First-principles data

Within r2SCAN ΔSCF on HSE06 geometries, a Si atom (bonded to 2 O at 1.63 Å and 2 Si at 2.32 to 2.36 Å; bonded to the added O; 1.1 Å into the Si from the interface) at a regular Si-Si bond with added O (charge 0; 0.9 Å into the Si from the interface) in a stack of Si<sub>4</sub>O<sub>5</sub>N<sub>2</sub>/Si(001) (remark: atoms' shifts narrowly missed their lab check; one small model of the interface; the frozen core made Si's shifts 12% too large in test molecules) is found to have a Si 2p CLS vs. the same atom with the defect absent of 0.61 eV.